DFT results

According to r²SCAN, Sr₂CaO₃ (#70) has a bulk/shear modulus ratio of 1.54, a longitudinal wave speed cL of 6.39 km s⁻¹, a transverse sound velocity of 3.77 km s⁻¹, a Debye sound velocity vD of 4.18 km s⁻¹, a θD of 493 K and a κL,min of 1.2 W m-1 K-1.